First-principles data

## PtSnNb2S8, sheet
PET-OMAD-S (machine-learned potential) results
remark: doubtful: the cell and its end members may not have kept one structure
energy of mixing from NbSnS4 and NbPtS4 as such sheets: 10.24 meV/atom